HfSSe in No. 12, 2D slab, 5 layers
functional: HSE06+D3(BJ)
theoretical smallest direct gap: 1.486 eV
hole mass (harmonic mean over directions): 0.213 m_e